First-principles data

Within HSE06, the MgPt2Al (110) surface [#123] (6.1 Å thin film) (remark: doubtful: it includes the strain energy of another functional's geometry) is found to have a surface energy of 1.6 J m-2.

A neutral aluminum-on-gallium antisite in RuGa2Al6 [#157] (27-site supercell) was studied in HISS, where its density of states N(E) averaged over approximately EF ± 0.4 eV equals 0.199 states/eV per atom.

Within HSE06, a neutral P vacancy (site 1 of 3) in Al7P6As [Imm2] (28-atom cell) is found to have a calculated energy gap between occupied and unoccupied states of 0.000 eV.

MnGe4Se5 [#79] was studied in r2SCAN (remark: doubtful: it includes the strain energy of another functional's geometry), where its enthalpy of formation equals -0.3 eV/atom.

A (110) film of Sc5NiAg4 (about 9 Å thick (on the ordered crystal's own axes), with Au for the outermost Ag) was studied in PBEsol, where its ⟨dNN⟩ equals 2.723 Å, its vertical distance between the top and bottom atoms equals 7.269 Å and its substituent–host nearest-neighbor distance in the film equals 2.723 Å.

La2FeZnC [#123] was studied in MACE-MPA-0 (machine-learned potential), where its bulk modulus equals 75 GPa.

the Ti13Ni2 (110) surface [#2] (8.3 Å thin film) was studied in r²SCAN+rVV10, where its density of states N(E) averaged over approximately EF ± 0.2 eV equals 1.223 states/eV per atom.

TiNi3Zn2 [P4/mmm] was studied in LDA (remark: doubtful: it includes the strain energy of another functional's geometry), where its enthalpy of formation equals -0.3 eV/atom.